Relaxed structures from a DFT study of Ir on C's site in C (Fd-3m)

They can include metastable forms and reference structures, such as a clean host or a free molecule. Learned potentials proposed many of the starting structures, and made any amorphous part.

A periodic cell (C215Ir, net moment 1 μB), relaxed in HSE06:
216
Lattice="0 0 10.6793 0 -10.6793 0 10.6793 0 0" pbc="T T T"
C 0.439 -10.248 0.436
C 4.007 -10.24 0.442
C 7.563 -10.237 0.442
C 2.215 -8.502 0.396
C 5.791 -8.457 0.442
C 9.332 -8.461 0.437
C 0.409 -6.694 0.4
C 4.053 -6.664 0.396
C 7.565 -6.674 0.442
C 2.244 -4.859 0.4
C 5.799 -4.889 0.435
C 9.34 -4.893 0.444
C 0.443 -3.11 0.444
C 4.011 -3.102 0.437
C 7.565 -3.111 0.442
C 2.225 -1.335 0.442
C 5.787 -1.334 0.442
C 9.341 -1.335 0.442
C 1.215 -7.721 1.177
C 3.272 -5.665 1.177
C 3.117 -9.359 1.331
C 10.204 -9.375 1.33
C 6.679 -9.349 1.333
C 4.91 -7.567 1.331
C 8.451 -7.566 1.333
C 6.679 -5.782 1.332
C 10.221 -5.783 1.338
C 1.333 -3.992 1.338
C 4.926 -3.974 1.33
C 8.448 -3.998 1.335
C 3.116 -2.221 1.333
C 6.68 -2.217 1.334
C 10.228 -2.219 1.335
C 8.447 -0.45 1.334
C 1.333 -0.449 1.332
C 4.9 -0.449 1.333
C 5.802 -10.252 2.226
C 2.227 -10.242 2.222
C 9.329 -10.248 2.222
C 0.409 -8.498 2.205
C 4.053 -8.502 2.234
C 7.565 -8.457 2.224
C 5.793 -6.676 2.222
C 9.337 -6.673 2.226
C 4.049 -4.859 2.205
C 7.563 -4.891 2.225
C 0.38 -4.829 2.245
C 2.223 -3.107 2.226
C 5.798 -3.099 2.222
C 9.317 -3.087 2.228
C 0.441 -1.333 2.225
C 4.007 -1.335 2.224
C 7.561 -1.332 2.225
Ir 2.151 -6.6 2.298
C 1.338 -9.358 3.111
C 4.931 -9.381 3.114
C 8.451 -9.347 3.115
C 6.679 -7.567 3.116
C 10.221 -7.561 3.116
C 4.908 -5.787 3.111
C 8.447 -5.78 3.118
C 3.111 -3.992 3.116
C 6.676 -3.999 3.115
C 10.182 -3.953 3.119
C 1.331 -2.217 3.118
C 4.898 -2.221 3.115
C 8.44 -2.211 3.116
C 6.681 -0.451 3.115
C 3.117 -0.449 3.116
C 10.229 -0.446 3.115
C 3.272 -7.721 3.234
C 1.091 -5.541 3.358
C 0.444 -10.236 4.005
C 4.013 -10.248 4.01
C 7.565 -10.236 4.007
C 2.244 -8.498 4.04
C 5.799 -8.463 4.01
C 9.339 -8.454 4.006
C 4.049 -6.694 4.04
C 7.563 -6.674 4.008
C 5.787 -4.893 4.005
C 9.321 -4.882 4.017
C 0.432 -3.091 4.016
C 4.005 -3.11 4.006
C 7.558 -3.108 4.008
C 2.224 -1.333 4.008
C 5.787 -1.336 4.007
C 9.338 -1.329 4.008
C 0.38 -6.653 4.069
C 2.204 -4.829 4.069
C 3.119 -9.375 4.924
C 6.68 -9.348 4.899
C 10.234 -9.342 4.894
C 1.333 -7.561 4.907
C 4.926 -7.569 4.924
C 8.448 -7.563 4.901
C 3.111 -5.783 4.907
C 6.676 -5.783 4.899
C 10.182 -5.779 4.946
C 1.33 -3.953 4.946
C 4.893 -4.004 4.894
C 8.442 -3.997 4.902
C 3.114 -2.219 4.901
C 6.672 -2.223 4.897
C 10.226 -2.212 4.902
C 4.899 -0.45 4.899
C 1.334 -0.446 4.899
C 8.453 -0.442 4.897
C 2.226 -10.248 5.799
C 5.787 -10.236 5.786
C 9.343 -10.232 5.785
C 0.443 -8.454 5.789
C 4.011 -8.461 5.796
C 7.565 -8.456 5.788
C 2.223 -6.673 5.791
C 5.798 -6.676 5.799
C 9.317 -6.67 5.812
C 0.432 -4.882 5.808
C 4.005 -4.893 5.789
C 7.558 -4.89 5.79
C 2.221 -3.087 5.811
C 5.783 -3.113 5.785
C 9.339 -3.109 5.789
C 0.441 -1.329 5.79
C 4.007 -1.335 5.788
C 7.563 -1.333 5.786
C 1.334 -9.347 6.677
C 4.899 -9.348 6.679
C 8.454 -9.344 6.674
C 3.116 -7.566 6.677
C 6.68 -7.564 6.681
C 10.228 -7.563 6.68
C 1.331 -5.78 6.681
C 4.898 -5.783 6.677
C 8.44 -5.783 6.688
C 3.114 -3.998 6.68
C 6.672 -4.002 6.675
C 10.226 -3.997 6.686
C 1.333 -2.211 6.688
C 4.895 -2.224 6.674
C 8.451 -2.222 6.677
C 3.115 -0.45 6.681
C 6.675 -0.445 6.676
C 10.232 -0.442 6.675
C 0.442 -10.236 7.563
C 4.007 -10.237 7.565
C 7.564 -10.234 7.564
C 2.225 -8.457 7.563
C 5.787 -8.456 7.565
C 9.341 -8.456 7.564
C 0.441 -6.674 7.566
C 4.007 -6.674 7.563
C 7.561 -6.673 7.567
C 2.224 -4.891 7.566
C 5.787 -4.892 7.563
C 9.338 -4.89 7.57
C 0.441 -3.108 7.57
C 4.007 -3.111 7.564
C 7.563 -3.112 7.565
C 2.224 -1.332 7.567
C 5.785 -1.334 7.564
C 9.342 -1.333 7.565
C 3.116 -9.349 8.449
C 10.23 -9.348 8.448
C 1.333 -7.567 8.449
C 4.9 -7.565 8.449
C 8.447 -7.564 8.448
C 3.117 -5.782 8.449
C 6.681 -5.784 8.448
C 4.899 -4 8.448
C 3.115 -2.217 8.448
C 1.334 -0.451 8.448
C 6.674 -9.345 8.454
C 10.229 -5.783 8.453
C 1.334 -3.999 8.453
C 8.453 -4.002 8.457
C 6.675 -2.223 8.454
C 10.232 -2.223 8.457
C 4.896 -0.445 8.454
C 8.453 -0.445 8.454
C 2.223 -10.252 9.326
C 5.785 -10.235 9.343
C 9.342 -10.236 9.342
C 0.439 -8.463 9.33
C 4.007 -8.457 9.337
C 7.563 -8.456 9.341
C 2.227 -6.676 9.336
C 5.802 -6.673 9.326
C 9.329 -6.676 9.33
C 0.444 -4.893 9.341
C 4.013 -4.889 9.329
C 7.565 -4.892 9.342
C 2.227 -3.099 9.33
C 5.787 -3.112 9.342
C 9.343 -3.113 9.346
C 0.442 -1.335 9.342
C 4.007 -1.334 9.341
C 7.564 -1.334 9.343
C 1.335 -9.381 10.197
C 4.896 -9.345 10.233
C 8.449 -9.348 10.23
C 3.117 -7.567 10.219
C 6.679 -7.565 10.229
C 10.204 -7.569 10.203
C 1.338 -5.787 10.22
C 4.931 -5.784 10.197
C 8.451 -5.783 10.23
C 3.119 -3.974 10.202
C 6.68 -4 10.23
C 10.234 -4.004 10.235
C 1.334 -2.221 10.23
C 4.899 -2.219 10.23
C 8.454 -2.224 10.234
C 10.23 -0.45 10.23
C 3.116 -0.449 10.229
C 6.674 -0.445 10.232
